DFT results

surface reaction Si₂Cl₆* → SiCl₂SiCl₃* + Cl* over ZrSi₂(021), Si-terminated, axes c < a < b | optB88-vdW//rev-vdW-DF2 (remark: the same calculation in rev-vdW-DF2 missed its lab check; DFT didn't follow the whole path) | transition-state energy referenced to the vapour-phase reactant -0.43 eV
reaction Rh(acac)(cod)* → Rh(cyclo[CH2CH2CHCHCH2CHCHCH])(acac)* + H* on Rh(111) precovered with 4.5 C2H5 per nm², 1.57 nm² cell, acac: acetylacetonate, cod: 1,5-cyclooctadiene | RPBE//rev-vdW-DF2 (remark: any barrier to entering the layer is left out) | transition-state energy referenced to the vapour-phase reactant 2.77 eV
reaction Ir(C2H4)2(acac)* → Ir(CH3C(O)CC(CH3)O)(C2H4)2* + H* on Ir(211) precovered with 2.2 Si per nm², 1.82 nm² cell, acac: acetylacetonate | r2SCAN+rVV10//rev-vdW-DF2 (remark: the same calculation in rev-vdW-DF2 missed its lab check on clean surfaces' barriers) | transition-state energy referenced to the vapour-phase reactant -3.79 eV
surface reaction CH₃CH₂OH_ads → CH₃CH₂O_ads + H_ads on Mo(110) with 2.7 × 10¹⁴ cm⁻² of preadsorbed CH₂CHCH₂, 1.12 nm² cell | RPBE//rev-vdW-DF2 (remark: any barrier to entering the layer is left out) | transition-state energy referenced to the vapour-phase reactant 0.53 eV
reaction CuI* → Cu* + I* on Al-terminated θ-CuAl2(001) precovered with 6.8 I per nm², 1.46 nm² cell | rev-vdW-DF2 (remark: this method missed its lab check on clean surfaces' barriers; the saddle has no imaginary mode on a rigid slab; the surface itself rearranges; the saddle is mainly another motion than the bond's breaking; a reactant or product has no intact minimum) | transition-state energy referenced to the vapour-phase reactant -1.96 eV | transition-state energy relative to that on the clean surface, both referenced to the gas phase 0.91 eV
SiH₃N(CH₃)₂* → SiH₂N(CH₃)₂* + H* on Ni/Si-terminated NiSi(111) with 1.9 Me-amd per nm², 1.54 nm² cell, Me-amd: N,N'-dimethylacetamidinate | RPBE//rev-vdW-DF2 (remark: the layer rearranges into a higher form than its reference, and a lower one may exist; the search may have missed a lower arrangement of the layer) | transition-state energy referenced to the vapour-phase reactant 0.75 eV
reaction Ru(C6H6)(chd)* → Ru(C6H6)* + chd* on Ru(10-15) precovered with 11.8 H per nm², 1.69 nm² cell, chd: 1,3-cyclohexadiene | r2SCAN+rVV10//rev-vdW-DF2 (remark: the same calculation in rev-vdW-DF2 missed its lab check on clean surfaces' barriers; DFT didn't follow the whole path) | transition-state energy referenced to the vapour-phase reactant -2.73 eV | transition-state energy relative to that on the clean surface, both referenced to the gas phase 1.54 eV
reaction CH4* → CH3* + H* on Al-terminated γ-TiAl(110) precovered with 10.2 CH3 per nm², 1.37 nm² cell | rev-vdW-DF2 (remark: this method missed its lab check on clean surfaces' barriers; the layer has a lower arrangement that the search missed; the surface itself rearranges; counts from the reactant's rearranged layer; may include a further rebuilding of the surface) | transition-state energy referenced to the vapour-phase reactant 2.12 eV | transition-state energy relative to that on the clean surface, both referenced to the gas phase 0.74 eV
the reaction Co(CO)3(NO)* → Co(CO)3* + NO* on Al/Co-terminated CoAl(110) precovered with 14.3 Al per nm², 0.91 nm² cell | RPBE//rev-vdW-DF2 (remark: the surface itself rearranges; only an estimate, as no saddle converged) | transition-state energy referenced to the vapour-phase reactant -0.99 eV
reaction RuCp2* → Ru(Cp)* + (Cp)* on Al-terminated RuAl(100) precovered with 16.1 H per nm², 1.61 nm² cell | optB88-vdW//rev-vdW-DF2 (remark: the same calculation in rev-vdW-DF2 missed its lab check on clean surfaces' barriers; any barrier to entering the layer is left out; the saddle is mainly another motion than the bond's breaking) | transition-state energy referenced to the vapour-phase reactant -0.56 eV
the reaction SiH4* → SiH3* + H* on Si-terminated NbSi2(10-12) precovered with 16.3 F per nm², 1.53 nm² cell | rev-vdW-DF2 (remark: this method missed its lab check on clean surfaces' barriers; the layer has a lower arrangement that the search missed; the surface itself rearranges; the layer rearranges into a higher form than its reference, and a lower one may exist; may include a further rebuilding of the surface) | transition-state energy referenced to the vapour-phase reactant 1.36 eV
reaction Ti(CH3)2Cp2* → Ti(cyclo[CCHCHCHCH])(CH3)2(Cp)* + H* on Si-terminated C54-TiSi2(111) precovered with 8.8 Cl per nm², 1.82 nm² cell | optB88-vdW//rev-vdW-DF2 (remark: the same calculation in rev-vdW-DF2 missed its lab check on clean surfaces' barriers; the barrier may be far too high, as the path may not begin at the reactant's lowest pose; the surface itself rearranges; counts from the reactant's rearranged layer; the top may be too high, as its layer is in a higher form than the reactant's; may include a further rebuilding of the surface) | transition-state energy referenced to the vapour-phase reactant 1.90 eV
the reaction Sc(N(CH3)2)3* → Sc(N(CH3)2)2* + N(CH3)2* on Al/Sc-terminated Al3Sc(111) precovered with 10.3 H per nm², 2.03 nm² cell | optB88-vdW//rev-vdW-DF2 (remark: the same calculation in rev-vdW-DF2 missed its lab check on clean surfaces' barriers) | transition-state energy referenced to the vapour-phase reactant -1.42 eV | transition-state energy relative to that on the clean surface, both referenced to the gas phase 0.69 eV
dissociation of adsorbed SiH₃CH₃ into SiH₂CH₃* and H* on Si-terminated CoSi₂(111) bearing 3.4 acetylacetonate per nm², 1.49 nm² cell, acac: acetylacetonate | optB88-vdW//rev-vdW-DF2 (remark: the same calculation in rev-vdW-DF2 missed its lab check on clean surfaces' barriers; the layer has a lower arrangement that the search missed) | transition-state energy referenced to the vapour-phase reactant 0.97 eV
reaction Pt(CH3)2(CO)2* → Pt(CH3)(CO)2* + CH3* on Si-terminated PtSi(011) (axes b < a < c) precovered with 2.5 H per nm², 1.58 nm² cell | r2SCAN+rVV10//rev-vdW-DF2 (remark: the same calculation in rev-vdW-DF2 missed its lab check on clean surfaces' barriers) | transition-state energy referenced to the vapour-phase reactant -1.49 eV | transition-state energy relative to that on the clean surface, both referenced to the gas phase -0.11 eV
AlI₃* → AlI₂* + I* on Al/Ni-terminated NiAl(110) with 8.5 preadsorbed CO per nm², 0.94 nm² cell | optB88-vdW//rev-vdW-DF2 (remark: the same calculation in rev-vdW-DF2 missed its lab check on clean surfaces' barriers; any barrier to entering the layer is left out) | transition-state energy referenced to the vapour-phase reactant -0.06 eV